DFT results

When the intermediate in the aqueous cleavage of the Ge-O bond of Ge(OH)3-OSiH3 (a cluster model of SiGe's oxide) by H3PO4 (no further explicit waters, etchant at 1 mol/L, associative path; at this point: adduct) is calculated with ωB97M-V/SMD//B3LYP-D4, the Ge–O(leaving group) Wiberg bond index is 0.29, the IAO-derived charge of the germanium center is 1.76 e and the IAO charge q(O) of the leaving atom is -0.81 e. We ran ωB97M-V/SMD//B3LYP-D4 on the third transition state (TS3) on the pathway in which HF2⁻ attacks Ge(OH)3-OGe(OH)3 (a cluster representing GeO2) in water and cleaves its Ge–O bond (1 further explicit water, etchant at 1 mol/L, associative path; at this point: Ge-O breaks) and found that its Ge–O(leaving group) Wiberg bond index is 0.09, its IAO-derived charge of the germanium center is 1.82 e and its IAO charge q(O) of the leaving atom is -0.86 e. When the second intermediate in the aqueous cleavage of the Ge-O bond of Ge(OH)F2-OSiH3 (a cluster model of SiGe's oxide) by HF with H3O⁺ (3 further explicit waters, etchant at 1 mol/L, its parts already together, associative path; at this point: adduct) is calculated with ωB97M-V/SMD//B3LYP-D4, the Ge–O(leaving group) Wiberg bond index is 0.59, the IAO-derived charge of the germanium center is 1.84 e and the IAO charge q(O) of the leaving atom is -0.95 e. We ran ωB97M-V/SMD//B3LYP-D4 on GeF3–OSi(OH)3 in an aqueous environment (initial state, bond at the dash not yet attacked) and found that its Ge–O(leaving group) Wiberg bond index is 0.82, its IAO-derived charge of the germanium center is 2.02 e, its IAO charge q(O) of the leaving atom is -0.96 e, its E(HOMO) is -11.735 eV and its LUMO level (possibly a diffuse orbital) is 0.111 eV.